- reduced-density amorphous InGaZnO₄ (ρ = 5.24 g cm⁻³), Zn atom (bonded to 3 O; to 4 O without the defect; 2.56 Å from the defect) at an O vacancy (charge 0; the missing O was bonded to 2 Ga and 1 Zn; nearest metals Ga at 1.6 Å, Ga at 1.7 Å, Zn at 2.6 Å, Ga at 3.3 Å and Zn at 3.5 Å): LAK on r²SCAN geometries (remark: such values missed their lab check; a learned potential made the glass) quadrupole coupling C_Q of ⁶⁷Zn 45.2 MHz